Computed values

* EuSbO4 (P21/c): r2SCAN electrons per atom (filled shells, Eu 5d) 1.1, band centre from the valence band top (filled shells, Eu 5d) -3.00 eV, electrons per atom (filled shells, Eu 4f) 6.2, band centre from the valence band top (filled shells, Eu 4f) -0.94 eV, electrons per atom (filled shells, Sb 5s) 0.7, band centre from the valence band top (filled shells, Sb 5s) -8.42 eV
* Ti4Rh5Al (P4/mmm): r2SCAN log moment slope with log volume 7.14, hydrostatic bulk modulus 205 GPa
* Cr2CoB2 (Cmmm): r2SCAN formation energy -0.30 eV/atom
* Ti5Ru4Ag (P4/mmm): r2SCAN electrons per atom (filled shells, Ti 3d) 2.8, band centre from the Fermi level (filled shells, Ti 3d) -2.49 eV, electrons per atom (filled shells, Ru 4d) 7.4, band centre from the Fermi level (filled shells, Ru 4d) -3.05 eV, electrons per atom (filled shells, Ag 4d) 9.7, band centre from the Fermi level (filled shells, Ag 4d) -5.38 eV
* ordered Mg0.5Cd0.5Ag (Fm-3m): r2SCAN shear modulus 25.2 GPa, Young's modulus 68.5 GPa, Poisson ratio 0.36, density 8.00 g/cm³, hydrostatic bulk modulus 81.1 GPa, universal anisotropy index 7.1
* TlEuW2O8 (C2/c): r2SCAN site moments (Eu) 5.95 μB
* IrMoO6 (P21/c): r2SCAN density 6.27 g/cm³
* C15H9NO6 (P21/m): r2SCAN+rVV10 field gradient Vzz (N) -2.29 ×10²¹ V/m², field gradient's asymmetry (N) 0.55, quadrupole coupling size (N) 1.13 MHz, highest NQR line (N) 1.01 MHz